DFT results

crystal & space group & method & volume per atom [Å³ per atom] \\
\hline
La$_{2}$SbI$_{2}$ & P-3m1, no. 164 & r2SCAN+rVV10 & 39.5 \\